{"compound": "PdNi3Si4", "space_group": "Pm", "method": "DFT-LDA", "remark": "doubtful: it includes the strain energy of another functional's geometry", "ΔHf [eV per atom]": -0.5}
{"compound": "W6PtAl", "space_group": "Pm-3", "method": "PET-OMat-S (machine-learned potential)", "ΔHf [eV per atom]": 0.0}
{"compound": "PbMg3Se2Te2", "space_group": "R3m", "method": "DFT (r2SCAN)", "remark": "doubtful: it includes the strain energy of another functional's geometry", "ΔHf [eV per atom]": -1.0}
{"compound": "WSiGeO6", "space_group": "P2", "method": "TPSS", "remark": "doubtful: it includes the strain energy of another functional's geometry", "ΔHf [eV per atom]": -1.8}
{"compound": "LaIr5", "space_group": "P6/mmm", "method": "LAK", "remark": "doubtful: it includes the strain energy of another functional's geometry", "ΔHf [eV per atom]": -0.3}
{"compound": "GeSi5", "space_group": "P-6m2", "method": "DFT (PBEsol)", "ΔHf [eV per atom]": 0.0}
{"compound": "Co3Pt2", "space_group": "C2/m", "method": "MACE-MPA-0 (machine-learned potential)", "ΔHf [eV per atom]": -0.1}
{"compound": "LaGe2TaO8", "space_group": "I-4m2", "method": "rSCAN", "remark": "doubtful: it includes the strain energy of another functional's geometry", "ΔHf [eV per atom]": -2.5}
{"compound": "Co3Pt2Ni3", "space_group": "P4mm", "method": "MACE-MPA-0 (machine-learned potential)", "ΔHf [eV per atom]": -0.1}
{"compound": "Eu2Hg6Zn3", "space_group": "R-3c", "method": "PBE+U", "ΔHf [eV per atom]": -0.3}
{"compound": "MoNiSi", "space_group": "F-43m", "method": "SevenNet-l3i5 (machine-learned potential)", "ΔHf [eV per atom]": -0.3}
{"compound": "Ba2RuNbO6", "space_group": "P4/mmm", "method": "SCAN", "remark": "doubtful: it includes the strain energy of another functional's geometry", "ΔHf [eV per atom]": -2.7}
{"compound": "Zn2CdTe3", "space_group": "Cmc21", "method": "DFT (r2SCAN)", "ΔHf [eV per atom]": -0.6}
{"compound": "Ga2NP", "space_group": "R3m", "method": "DFT (PBE)", "ΔHf [eV per atom]": -0.2}
{"compound": "MgAuN", "space_group": "F-43m", "method": "DFT (PBE)", "ΔHf [eV per atom]": 0.4}
{"compound": "Gd2CoGa4Al4", "space_group": "P4/mmm", "method": "DFT (PBE)", "ΔHf [eV per atom]": -0.4}
{"compound": "Pb2SeS", "space_group": "P-4m2", "method": "MACE-MPA-0 (machine-learned potential)", "ΔHf [eV per atom]": -0.4}
{"compound": "TaHf2", "space_group": "Fd-3m", "method": "DFT (PBE)", "ΔHf [eV per atom]": 0.6}
{"compound": "Pb2ZrSnO6", "space_group": "Pmm2", "method": "DFT (PBE)", "ΔHf [eV per atom]": -1.9}
{"compound": "MgSnSe2", "space_group": "P4/mmm", "method": "DFT (PBEsol)", "ΔHf [eV per atom]": -0.8}
{"compound": "Hf3S4Se2", "space_group": "Cm", "method": "PBE+D3(BJ)", "ΔHf [eV per atom]": -1.6}
{"compound": "Pd2NiGa", "space_group": "Pmm2", "method": "DFT-LDA", "ΔHf [eV per atom]": -0.3}
{"compound": "antiperovskite Mn3GaC", "space_group": "Pm-3m", "method": "SevenNet-l3i5 (machine-learned potential)", "ΔHf [eV per atom]": -0.2}
{"compound": "HfTiMoN3", "space_group": "P3m1", "method": "PET-OMAD-S (machine-learned potential)", "ΔHf [eV per atom]": -1.4}